Relaxed structures from a DFT study of these cases:
- Si on Al's site with added H near the interface of amorphous Al2O3 on amorphous InGaZnO4
- Si on Al's site near the interface of amorphous Al2O3 on amorphous InGaZnO4

They can include metastable forms and reference structures, such as a clean host or a free molecule. Learned potentials proposed many of the starting structures, and made any amorphous part.

A periodic cell (Al51Ga20HIn20O158SiZn20, charge +2), relaxed in r2SCAN:
271
Lattice="11 0 0 0 11 0 0 0 25.6374" pbc="T T T"
O 7.576 9.486 0.233
Ga 8.299 3.752 0.332
O 0.286 9.926 0.255
In 2.585 3.959 0.517
Zn 6.974 0.26 0.719
Zn 3.567 0.547 0.71
O 5.7 7.185 0.653
Ga 5.704 5.306 1.079
O 8.974 5.334 1.095
In 3.584 7.519 1.097
In 9.415 9.102 1.058
O 5.878 3.244 1.178
In 10.953 6.157 1.192
O 1.402 7.73 1.159
O 3.852 5.387 1.354
O 9.104 2.664 1.612
O 3.341 9.835 1.637
O 3.118 2.213 1.668
Zn 0.007 2.91 1.663
O 0.432 0.985 1.758
Zn 1.464 9.654 1.857
O 0.939 4.496 2.202
O 5.823 0.308 2.378
O 8.773 10.64 2.435
O 9.642 7.564 2.547
Ga 5.775 2.143 2.576
O 6.403 5.582 2.865
Zn 8.446 5.842 2.942
Ga 10.349 0.329 3.068
O 4.297 7.718 3.106
Ga 2.849 2.047 3.459
Zn 8.847 2.917 3.499
O 0.381 9.758 3.501
In 4.256 9.905 3.527
O 7.147 2.143 3.823
O 1.032 6.739 3.75
O 4.595 2.731 3.902
Zn 4.971 4.741 3.948
Ga 1.336 4.899 3.992
Ga 10.718 8.015 3.99
In 7.353 10.948 4.107
O 9.376 4.583 4.248
O 2.928 0.414 4.257
Zn 2.858 7.152 4.271
In 6.036 7.355 4.287
O 1.634 3.038 4.36
O 10.098 1.5 4.466
O 6.006 9.421 4.507
O 3.204 5.226 4.595
O 7.938 6.942 4.98
Zn 1.573 10.22 5.033
O 2.935 8.867 5.132
O 8.755 10.069 5.423
Ga 5.765 2.485 5.471
O 6.179 4.302 5.521
Zn 0.147 2.963 5.635
O 10.668 8.186 5.799
O 6.628 0.954 5.938
O 0.863 4.92 5.939
In 8.282 5.038 5.929
O 5.069 6.863 6.131
In 9.755 0.557 6.413
In 2.82 4.108 6.41
O 4.197 2.414 6.597
In 8.657 8.272 6.571
Zn 0.288 6.562 6.722
O 0.791 10.784 6.725
In 3.871 8.321 6.922
Zn 2.804 0.957 7.007
O 9.774 2.633 7.021
O 1.557 2.526 7.144
Zn 5.685 5.424 7.333
O 9.397 6.34 7.344
O 4.161 10.433 7.292
O 1.743 7.704 7.594
In 6.351 10.856 7.633
O 7.45 4.457 7.776
O 7.037 8.864 7.772
Ga 0.779 9.299 7.845
O 8.449 0.444 8.092
O 4.033 4.568 8.109
In 8.103 2.581 8.445
Ga 4.437 2.712 8.533
O 6.103 1.885 8.629
O 10.108 9.069 8.647
In 0.267 3.046 8.711
Zn 8.563 5.587 8.975
O 4.188 8.353 9.036
O 3.337 1.189 9.103
Ga 3.866 10.25 9.196
O 5.973 6.148 9.255
O 1.937 9.794 9.302
O 9.483 3.876 9.579
Zn 2.222 7.671 9.557
In 6.305 8.197 9.61
O 10.923 1.238 9.698
O 5.685 10.409 9.835
In 9.382 10.908 9.891
O 1.706 3.841 9.984
Zn 1.643 0.549 10.058
Ga 4.618 5.277 10.142
O 8.327 7.138 10.19
Ga 10.007 7.954 10.224
O 0.475 6.909 10.333
O 4.58 3.399 10.362
Zn 6.14 1.319 10.528
O 8.097 1.513 10.544
O 3.159 6.401 10.684
Ga 2.946 2.959 11.149
O 9.915 9.476 11.314
In 9.217 2.919 11.522
In 1.277 5.306 11.458
O 2.257 1.353 11.69
Zn 7.323 6.21 11.705
O 3.409 9.355 11.75
O 5.354 5.87 11.906
Ga 4.23 7.474 11.89
O 5.885 8.45 11.953
O 5.291 1.191 12.222
O 8.076 4.528 12.224
Zn 5.096 10.297 12.217
O 10.996 3.399 12.311
O 2.802 4.183 12.5
O 10.18 0.82 12.783
Ga 0.928 1.486 12.918
Ga 10.595 9.913 13.011
O 8.031 7.565 13.073
O 0.669 8.338 13.312
Ga 2.42 9.119 13.279
Zn 4.3 4.91 13.377
O 0.568 5.599 13.419
O 3.338 7.348 13.478
H 8.81 7.447 13.624
Ga 5.927 1.974 13.708
O 7.83 2.254 13.811
Al 7.594 4.067 13.831
Ga 6.597 8.419 13.825
O 1.329 10.713 13.808
O 5.811 3.802 13.886
Al 0.155 4.014 14.035
O 6.215 10.178 14.084
O 1.064 2.541 14.342
Al 0.669 6.978 14.411
O 9.464 9.865 14.45
O 9.426 4.326 14.688
In 9.193 0.958 14.781
O 7.409 5.567 14.964
O 3.053 9.244 15.075
O 9.997 6.995 15.217
O 4.069 5.658 15.34
Al 3.601 7.487 15.32
O 5.669 7.558 15.263
O 5.286 1.431 15.383
Si 8.964 5.732 15.504
O 1.882 6.734 15.618
Al 1.805 10.367 15.624
Al 6.125 10.882 15.706
O 3.018 3.369 15.894
Al 5.756 5.734 15.889
Al 9.709 8.856 15.865
O 0.597 4.264 16.023
Al 1.363 2.497 16.091
Al 2.411 5.038 16.079
O 7.762 0.332 16.224
O 10.412 1.92 16.245
O 8.119 8.372 16.226
O 2.091 0.921 16.311
O 0.347 9.495 16.342
Al 4.553 2.728 16.436
O 5.723 4.072 16.727
Al 9.789 3.479 16.806
O 5.488 9.689 16.817
Al 6.58 8.189 16.944
O 8.938 5.145 17.017
O 8.056 2.838 17.233
O 3.852 7.622 17.262
O 6.592 6.32 17.422
Al 7.222 4.361 17.626
O 2.643 10.091 17.685
Al 7.869 1.158 17.788
O 2.455 5.205 17.846
Al 4.13 9.259 17.843
O 4.219 1.875 17.932
O 1.436 2.553 18.062
Al 0.89 9.518 18.105
Al 2.557 0.972 18.158
Al 2.702 6.848 18.382
O 6.455 0.531 18.637
O 10.241 3.468 18.562
O 1.319 7.88 18.57
Al 1.163 4.29 18.709
O 6.789 8.477 18.718
O 10.184 9.062 18.706
O 9.314 0.819 18.758
Al 10.871 1.778 18.843
O 0.833 0.183 18.857
O 0.071 5.678 18.951
Al 7.211 6.773 19.162
O 7.53 4.682 19.33
Al 10.669 7.395 19.35
Al 9.439 4.996 19.405
O 8.935 6.766 19.417
Al 5.067 1.471 19.486
O 4.543 9.292 19.614
Al 9.46 10.306 19.709
Al 6.369 9.94 19.792
O 3.282 0.82 19.901
O 3.461 6.703 19.966
O 5.95 6.334 20.337
O 1.91 4.213 20.375
O 0.47 1.905 20.536
O 5.968 2.77 20.453
O 7.962 10.214 20.535
Al 0.995 0.159 20.773
Al 6.136 4.584 20.822
Al 4.858 7.725 20.754
O 5.531 0.312 20.874
O 2.041 9.699 20.856
Al 3.746 10.397 20.979
O 9.808 4.624 21.069
Al 2.968 5.458 21.108
O 0.108 7.413 21.067
O 10.422 10.414 21.137
O 6.222 8.736 21.435
Al 1.347 2.989 21.549
O 4.389 4.546 21.661
Al 6.585 1.616 21.832
Al 1.658 8.148 21.816
Al 0.092 5.749 21.93
O 3.637 8.264 22.007
O 1.87 6.279 22.21
Al 7.584 9.596 22.153
O 8.247 2.318 22.277
O 7.181 4.846 22.316
O 2.734 2.417 22.525
Al 8.834 4.153 22.468
O 1.033 0.433 22.574
O 0.55 4.006 22.708
O 3.876 10.897 22.785
Al 10.606 10.237 22.916
O 6.969 0.081 23.012
Al 4.159 3.355 22.954
O 9.058 9.068 23.009
O 5.617 2.377 23.144
O 9.8 5.917 23.171
Al 2.498 0.828 23.347
O 0.762 8.842 23.302
O 5.018 6.432 23.579
Al 4.151 7.909 23.646
Al 6.575 5.766 23.721
Al 9.283 7.459 23.798
Al 5.351 10.819 23.78
Al 8.709 1.704 23.896
O 10.011 0.529 24.212
O 9.332 3.518 24.215
O 7.578 7.167 24.202
O 5.372 9.112 24.259
Al 0.112 3.955 24.377
O 4.077 3.48 24.713
O 2.839 8.056 24.783
O 2.167 0.539 25.006
Al 5.728 2.638 25.038
Al 1.054 8.399 25.041
O 6.709 4.61 25.096
O 7.512 1.947 25.201
Al 6.568 8.226 25.218
O 5.209 0.808 25.26
O 1.007 5.173 25.251
O 10.271 7.676 25.261
O 0.608 2.591 25.372
Al 0.461 0.759 25.529

A periodic cell (Al51Ga20HIn20O158SiZn20, charge +2), relaxed in r2SCAN:
271
Lattice="11 0 0 0 11 0 0 0 25.6374" pbc="T T T"
O 7.566 9.496 0.226
O 0.269 9.929 0.246
Ga 8.286 3.768 0.323
In 2.57 3.963 0.516
O 5.684 7.197 0.648
Zn 6.949 0.271 0.691
Zn 3.539 0.552 0.685
Ga 5.687 5.315 1.078
O 8.96 5.346 1.093
In 3.565 7.525 1.09
O 1.383 7.733 1.146
In 9.402 9.1 1.058
O 5.856 3.248 1.171
In 10.942 6.155 1.178
O 3.835 5.396 1.343
O 9.083 2.674 1.606
Zn 10.989 2.909 1.65
O 3.328 9.838 1.622
O 0.412 0.984 1.748
O 3.094 2.21 1.659
Zn 1.451 9.653 1.849
O 0.928 4.492 2.194
O 5.823 0.305 2.364
O 9.64 7.562 2.547
O 8.781 10.626 2.454
Ga 5.776 2.138 2.567
O 6.389 5.581 2.864
Zn 8.44 5.837 2.946
Ga 10.357 0.321 3.08
O 4.283 7.719 3.1
Ga 2.843 2.037 3.454
Zn 8.845 2.902 3.501
O 0.388 9.749 3.509
In 4.253 9.901 3.513
O 1.032 6.729 3.748
O 7.141 2.132 3.824
O 4.591 2.717 3.897
Zn 4.97 4.727 3.955
Ga 1.328 4.887 3.991
Ga 10.719 8.005 3.991
In 7.359 10.938 4.111
O 2.919 0.399 4.244
O 9.366 4.573 4.247
Zn 2.856 7.142 4.276
In 6.027 7.349 4.284
O 1.627 3.025 4.36
O 10.092 1.486 4.482
O 6.005 9.415 4.491
O 3.2 5.213 4.596
O 7.927 6.926 4.986
O 2.94 8.852 5.147
Zn 1.578 10.203 5.05
Ga 5.768 2.463 5.467
O 6.176 4.284 5.526
O 8.745 10.056 5.45
Zn 0.15 2.943 5.656
O 10.661 8.164 5.803
O 6.644 0.942 5.949
O 0.859 4.906 5.94
In 8.282 5.021 5.937
O 5.071 6.848 6.131
In 9.757 0.535 6.442
In 2.818 4.089 6.411
O 4.197 2.388 6.59
In 8.65 8.25 6.577
Zn 0.284 6.546 6.732
O 0.794 10.754 6.748
In 3.869 8.297 6.936
Zn 2.803 0.938 7.029
O 9.788 2.606 7.053
O 1.558 2.516 7.164
Zn 5.687 5.397 7.325
O 4.183 10.411 7.305
O 9.388 6.325 7.357
O 1.74 7.679 7.619
In 6.369 10.844 7.65
O 7.462 4.421 7.78
O 7.048 8.853 7.809
Ga 0.776 9.275 7.882
O 8.466 0.412 8.136
O 4.04 4.537 8.11
In 8.119 2.553 8.474
Ga 4.449 2.687 8.523
O 6.111 1.852 8.636
O 10.126 9.041 8.719
In 0.278 3.026 8.753
Zn 8.557 5.564 8.989
O 4.204 8.323 9.048
O 3.342 1.177 9.1
O 5.987 6.119 9.235
Ga 3.872 10.222 9.199
O 1.956 9.774 9.311
O 9.485 3.856 9.619
Zn 2.23 7.634 9.586
In 6.324 8.153 9.633
O 10.931 1.208 9.724
O 5.657 10.401 9.903
O 1.736 3.818 10.013
In 9.386 10.882 9.962
Zn 1.655 0.525 10.068
Ga 4.654 5.249 10.147
O 8.335 7.081 10.246
Ga 10.017 7.919 10.299
O 4.626 3.37 10.362
O 0.502 6.885 10.396
Zn 6.131 1.345 10.562
O 8.089 1.512 10.565
O 3.192 6.354 10.7
Ga 2.99 2.926 11.155
O 9.86 9.431 11.394
In 1.315 5.261 11.519
In 9.224 2.89 11.572
O 2.301 1.32 11.692
O 3.374 9.299 11.738
Zn 7.406 6.134 11.82
O 5.411 5.848 11.916
Ga 4.238 7.437 11.904
O 5.868 8.464 11.965
Zn 5.034 10.304 12.097
O 5.266 1.185 12.267
O 0.055 3.319 12.315
O 8.201 4.501 12.412
O 2.877 4.123 12.533
O 10.18 0.769 12.756
Ga 0.92 1.472 12.859
O 8.064 7.559 13.119
Ga 10.511 9.848 13.132
Ga 2.368 9.056 13.267
Zn 4.412 4.817 13.372
O 0.619 8.29 13.355
O 0.597 5.505 13.459
O 3.346 7.341 13.482
Ga 5.987 1.921 13.746
H 8.785 7.313 13.72
O 7.836 2.102 13.807
Ga 6.586 8.435 13.76
O 1.321 10.686 13.757
O 5.933 3.774 14.012
Al 7.781 3.987 14.044
Al 0.093 3.938 14.083
O 6.371 10.184 14.152
O 0.899 2.373 14.413
Al 0.565 6.912 14.46
O 9.445 9.975 14.637
In 9.414 1.141 14.793
O 9.443 3.738 14.838
O 7.489 5.58 15.082
O 9.973 6.764 15.144
O 3.022 9.24 15.073
O 4.085 5.67 15.325
Al 3.557 7.485 15.313
O 5.738 7.558 15.258
O 5.495 1.404 15.498
Al 1.805 10.44 15.528
O 1.869 6.726 15.61
O 3.073 3.356 15.831
Al 5.769 5.672 15.848
Al 6.305 10.84 15.772
O 0.658 4.231 16.005
Al 2.429 5.028 16.041
Si 8.67 6.394 15.961
Al 1.425 2.483 16.116
O 2.221 0.932 16.291
Al 4.6 2.708 16.434
O 8.266 8 16.377
Al 9.5 9.491 16.378
O 0.349 9.737 16.354
O 10.508 1.85 16.534
O 8.052 10.957 16.484
Al 9.831 3.565 16.659
O 5.725 4.069 16.762
O 5.539 9.666 16.812
Al 6.499 8.12 16.947
O 8.906 5.205 17.099
O 8.057 2.788 17.186
O 3.84 7.655 17.251
O 6.563 6.324 17.412
Al 7.243 4.304 17.628
O 2.457 5.231 17.811
Al 4.159 9.281 17.841
O 2.705 10.144 17.757
Al 7.913 1.158 17.855
O 4.249 1.908 17.944
Al 0.957 9.621 18.035
O 1.52 2.581 18.052
Al 2.61 1.01 18.16
Al 2.64 6.888 18.341
O 10.013 9.188 18.412
O 10.283 3.546 18.476
O 1.251 7.968 18.508
O 6.45 0.541 18.613
Al 10.873 1.818 18.683
Al 1.152 4.314 18.664
O 6.783 8.472 18.696
O 0.823 0.213 18.828
O 9.302 0.906 18.873
O 0.094 5.747 18.903
Al 7.188 6.758 19.17
O 7.51 4.717 19.321
Al 9.451 5.036 19.3
O 8.926 6.821 19.344
Al 10.643 7.441 19.267
Al 5.08 1.498 19.489
O 4.555 9.311 19.614
Al 9.449 10.347 19.683
Al 6.365 9.937 19.792
O 3.294 0.87 19.912
O 3.402 6.754 19.934
O 1.873 4.249 20.345
O 5.908 6.349 20.327
O 5.972 2.792 20.45
O 0.45 1.935 20.454
O 7.965 10.196 20.52
Al 0.982 0.204 20.721
Al 4.825 7.746 20.744
Al 6.111 4.602 20.822
O 2.05 9.743 20.834
O 5.545 0.33 20.861
O 9.778 4.686 20.99
O 0.084 7.487 20.986
Al 3.743 10.44 20.962
Al 2.93 5.487 21.072
O 10.454 10.347 21.071
O 6.209 8.743 21.426
Al 1.299 3.011 21.5
O 4.353 4.571 21.639
Al 6.583 1.642 21.835
Al 1.64 8.186 21.777
Al 0.049 5.796 21.852
O 3.613 8.266 22.002
Al 7.565 9.61 22.148
O 1.813 6.31 22.161
O 8.246 2.343 22.265
O 7.169 4.866 22.302
Al 8.844 4.197 22.426
O 0.994 0.472 22.527
O 2.688 2.456 22.508
O 0.474 4.014 22.661
O 3.856 10.931 22.764
Al 4.126 3.378 22.938
Al 10.597 10.249 22.878
O 6.946 0.095 22.999
O 9.047 9.091 22.991
O 5.595 2.407 23.128
O 9.765 5.959 23.102
Al 2.46 0.855 23.313
O 0.752 8.864 23.278
O 5.004 6.44 23.574
Al 4.132 7.915 23.639
Al 6.562 5.778 23.715
Al 9.262 7.481 23.78
Al 5.327 10.834 23.765
Al 8.713 1.743 23.887
O 9.999 0.543 24.187
O 9.317 3.555 24.205
O 7.56 7.186 24.193
O 5.351 9.126 24.248
Al 0.105 3.953 24.35
O 4.053 3.492 24.701
O 2.819 8.061 24.773
O 2.14 0.541 24.973
Al 5.709 2.658 25.025
Al 1.035 8.408 25.022
O 6.69 4.623 25.093
O 5.19 0.824 25.244
O 7.499 1.965 25.182
O 0.994 5.171 25.231
O 10.257 7.68 25.24
Al 6.549 8.241 25.213
O 0.584 2.591 25.355
Al 0.439 0.758 25.514

A periodic cell (Al51Ga20HIn20O158SiZn20, charge +2), relaxed in r2SCAN:
271
Lattice="11 0 0 0 11 0 0 0 25.6374" pbc="T T T"
O 7.571 9.484 0.241
Ga 8.293 3.753 0.334
O 0.277 9.917 0.256
In 2.577 3.951 0.526
Zn 6.943 0.257 0.689
Zn 3.547 0.538 0.693
O 5.7 7.185 0.671
Ga 5.696 5.302 1.1
O 8.969 5.33 1.106
In 3.578 7.512 1.096
In 9.409 9.088 1.07
O 5.866 3.231 1.194
In 10.949 6.143 1.183
O 1.392 7.718 1.154
O 3.843 5.384 1.357
O 9.089 2.659 1.62
O 3.349 9.817 1.628
O 3.107 2.197 1.668
Zn 10.994 2.897 1.658
O 0.423 0.972 1.76
Zn 1.469 9.641 1.849
O 0.94 4.477 2.203
O 5.841 0.287 2.378
O 8.806 10.597 2.487
Ga 5.803 2.12 2.591
O 9.653 7.544 2.559
O 6.403 5.558 2.892
Zn 8.456 5.816 2.96
Ga 10.38 0.304 3.1
O 4.309 7.696 3.115
Ga 2.862 2.015 3.461
Zn 8.861 2.877 3.518
O 0.417 9.732 3.516
In 4.288 9.879 3.514
O 1.05 6.712 3.76
O 7.162 2.102 3.855
O 4.609 2.694 3.921
Zn 4.996 4.699 3.99
Ga 1.356 4.868 3.994
Ga 10.739 7.993 3.994
In 7.382 10.914 4.137
O 2.951 0.374 4.241
O 9.376 4.552 4.26
Zn 2.87 7.131 4.274
In 6.042 7.318 4.324
O 1.655 3.009 4.372
O 10.116 1.467 4.503
O 6.034 9.382 4.501
O 3.228 5.204 4.622
O 7.946 6.903 5.023
Zn 1.615 10.181 5.046
O 2.975 8.827 5.165
Ga 5.761 2.427 5.5
O 8.762 10.057 5.497
O 6.195 4.24 5.568
Zn 0.153 2.931 5.654
O 10.682 8.162 5.805
O 0.873 4.886 5.933
O 6.601 0.89 5.964
In 8.303 4.993 5.957
O 5.124 6.81 6.204
In 2.82 4.067 6.424
In 9.78 0.536 6.487
O 4.19 2.385 6.638
In 8.675 8.24 6.603
Zn 0.323 6.535 6.706
O 0.837 10.749 6.742
O 9.758 2.623 7.043
In 3.886 8.26 6.961
Zn 2.791 0.902 7.064
O 1.552 2.505 7.167
O 4.194 10.36 7.344
Zn 5.723 5.347 7.379
O 9.449 6.302 7.356
O 1.754 7.659 7.613
In 6.372 10.802 7.679
O 7.478 4.457 7.829
O 7.06 8.805 7.843
Ga 0.788 9.261 7.855
O 8.448 0.408 8.152
O 4.038 4.553 8.153
In 8.099 2.545 8.502
Ga 4.422 2.642 8.573
O 6.095 1.837 8.67
O 10.114 9.042 8.656
In 0.276 3.013 8.758
Zn 8.728 5.512 8.987
O 3.331 1.109 9.099
O 4.233 8.255 9.077
Ga 3.886 10.159 9.243
O 1.957 9.707 9.326
O 5.973 6.001 9.487
O 10.95 1.116 9.553
O 9.489 3.795 9.642
Zn 2.147 7.633 9.597
In 6.328 8.121 9.677
O 5.677 10.351 9.927
O 1.725 3.835 9.998
In 9.369 10.915 9.999
Zn 1.645 0.477 10.052
Ga 4.397 5.207 10.098
O 8.294 7.03 10.214
Ga 9.945 7.894 10.173
O 4.527 3.336 10.386
O 0.411 6.864 10.365
Zn 6.119 1.273 10.586
O 8.067 1.515 10.572
O 3.057 6.374 10.722
Ga 2.892 2.917 11.198
Zn 7.005 5.633 11.266
O 9.734 9.364 11.335
In 1.197 5.262 11.551
O 2.247 1.285 11.667
In 9.233 2.82 11.666
O 3.408 9.297 11.794
O 5.191 5.764 11.97
Ga 4.173 7.405 11.953
O 5.892 8.352 12.007
O 5.288 1.164 12.305
O 10.972 3.607 12.277
O 8.126 4.558 12.324
Zn 5.064 10.262 12.257
O 10.173 0.936 12.621
O 2.784 4.091 12.572
Ga 0.98 1.226 12.956
H 8.538 7.057 12.966
Ga 9.965 9.206 13.161
Ga 2.33 9.099 13.316
Zn 4.309 4.752 13.443
O 8.426 7.928 13.371
O 0.556 8.29 13.438
O 3.242 7.35 13.513
O 0.694 5.575 13.569
Ga 6.029 1.965 13.743
O 7.88 2.166 13.742
Ga 6.631 8.375 13.755
O 1.503 10.714 13.878
O 5.95 3.813 14.025
Al 7.793 4.071 13.999
Al 0.115 3.991 14.057
O 6.379 10.143 14.119
O 0.85 2.376 14.352
Al 0.627 6.937 14.597
O 9.441 10.076 14.648
In 9.53 1.202 14.676
O 9.449 3.81 14.807
O 7.538 5.675 15.012
O 3.069 9.217 15.129
O 5.746 7.552 15.227
O 4.103 5.668 15.326
Al 3.585 7.484 15.333
O 10.118 6.807 15.406
O 5.537 1.403 15.481
Al 1.878 10.424 15.632
O 1.929 6.752 15.739
Al 6.334 10.825 15.744
O 3.089 3.353 15.803
Al 5.803 5.668 15.816
O 0.682 4.226 16.001
Si 8.7 6.442 15.972
Al 1.409 2.491 16.083
Al 2.451 5.022 16.066
O 2.236 0.971 16.311
Al 4.617 2.703 16.42
O 8.247 8.042 16.372
Al 9.484 9.534 16.393
O 0.34 9.759 16.376
O 10.508 1.87 16.49
O 8.049 10.924 16.505
Al 9.819 3.576 16.641
O 5.751 4.068 16.732
O 5.542 9.675 16.796
Al 6.487 8.125 16.951
O 8.861 5.194 17.084
O 8.059 2.775 17.182
O 3.904 7.649 17.28
O 6.562 6.332 17.391
Al 7.25 4.289 17.628
O 2.691 10.143 17.711
Al 7.92 1.145 17.844
O 2.489 5.209 17.837
Al 4.162 9.295 17.832
O 4.264 1.924 17.941
O 1.511 2.59 18.058
Al 0.938 9.617 18.055
Al 2.61 1.038 18.161
Al 2.657 6.886 18.325
O 10.026 9.183 18.445
O 10.271 3.544 18.467
O 1.268 7.968 18.519
O 6.458 0.544 18.624
Al 10.877 1.826 18.697
Al 1.158 4.316 18.668
O 6.774 8.473 18.702
O 0.836 0.218 18.84
O 9.314 0.898 18.864
O 0.094 5.742 18.894
Al 7.184 6.754 19.159
O 7.501 4.716 19.321
Al 9.45 5.033 19.294
O 8.926 6.816 19.331
Al 10.648 7.437 19.262
Al 5.092 1.505 19.487
O 4.548 9.329 19.611
Al 9.451 10.348 19.697
Al 6.365 9.943 19.793
O 3.304 0.878 19.9
O 3.401 6.757 19.934
O 5.911 6.353 20.329
O 1.869 4.251 20.356
O 0.449 1.937 20.467
O 5.975 2.796 20.46
O 7.964 10.198 20.528
Al 0.981 0.205 20.732
Al 4.821 7.75 20.735
Al 6.115 4.607 20.826
O 2.058 9.75 20.845
O 5.545 0.337 20.868
O 9.777 4.687 20.987
O 0.087 7.484 20.985
Al 3.75 10.457 20.96
Al 2.932 5.491 21.072
O 10.454 10.351 21.086
O 6.2 8.751 21.429
Al 1.302 3.012 21.51
O 4.354 4.575 21.648
Al 6.584 1.645 21.842
Al 1.646 8.182 21.777
Al 0.05 5.795 21.851
O 3.614 8.249 22.009
O 1.811 6.305 22.167
Al 7.564 9.606 22.152
O 8.251 2.34 22.273
O 7.173 4.863 22.311
Al 8.851 4.195 22.43
O 0.996 0.472 22.54
O 2.691 2.456 22.518
O 0.464 4.006 22.668
O 3.859 10.928 22.769
Al 4.131 3.38 22.947
Al 10.599 10.244 22.888
O 6.949 0.092 23.007
O 9.045 9.085 22.998
O 5.6 2.408 23.139
O 9.767 5.954 23.104
Al 2.465 0.853 23.322
O 0.755 8.857 23.284
O 5.009 6.429 23.606
Al 4.136 7.904 23.644
Al 6.568 5.765 23.73
Al 9.266 7.474 23.786
Al 5.33 10.824 23.769
Al 8.716 1.735 23.894
O 10.001 0.535 24.2
O 9.319 3.548 24.218
O 7.566 7.173 24.208
O 5.356 9.116 24.258
Al 0.109 3.942 24.358
O 4.058 3.483 24.713
O 2.825 8.053 24.782
O 2.148 0.532 24.983
Al 5.715 2.652 25.037
Al 1.042 8.397 25.027
O 6.694 4.608 25.11
O 7.504 1.955 25.193
O 1.001 5.158 25.24
O 10.262 7.67 25.247
Al 6.553 8.228 25.224
O 5.195 0.814 25.251
O 0.589 2.58 25.366
Al 0.445 0.748 25.524
